r2SCAN gives orthorhombic Cu$_{2}$GeSe$_{3}$ (-0.5% biaxial strain in the (010) plane) a maximum first-shell Se–neighbour separation r$_{max}$ of 2.499 Å and a (010) out-of-plane strain of 0.371 %.